Compound & Case & Functional & Remark & Oxygen-17 quadrupolar coupling C_Q [MHz] \\
\hline
reduced-density amorphous InGaZnO4 (ρ = 5.24 g cm⁻³) & O atom (bonded to 2 In and 1 Ga; 3.48 Å from the defect) at interstitial H (charge -1; as a hydroxyl; nearest metals Ga at 2.5 Å, In at 2.6 Å, In at 2.9 Å, Ga at 2.9 Å and In at 3.0 Å) & LAK on r²SCAN geometries & such values missed their lab check; a learned potential made the glass; metals trap two of the electrons, and in HSE06 such forms are almost never as stable as charge +1; includes a lasting rearrangement of the glass & 4.99 \\